Formula	Space group	System	Method	Remark	⁷⁵As principal hyperfine coupling constant of smallest magnitude [MHz]	⁷⁵As A-tensor principal value (second largest in magnitude) [MHz]	⁷⁵As principal hyperfine coupling constant of largest magnitude [MHz]
zinc-blende GaAs	F-43m	O on As's site next to Si on Ga's site, charge +1, spin 1/2, about C1 symmetry, nucleus: As with 4 Ga at 2.44 to 2.45 Å, 2.45 Å from the atom with the most spin	HSE06	this charge is never the stable one; the isotropic part lacks core polarization; in a test radical the isotropic part was over 25% off the all-electron value	67.8	72.3	132